{"compound": "clean (100) facet of the cubic polymorph of TaN (distorted structure)", "system": "F atom (bonded to C; one of 3 alike) of intact adsorbed CF3COOH, coverage 0.65 per nm²", "method": "r2SCAN+rVV10", "remark": "the thin slab distorts; the surface is metastable, as it has a lower form", "F–C bond length [angstrom]": 1.35, "height above the topmost non-hydrogen atom of the adsorbate-free surface [angstrom]": 2.8}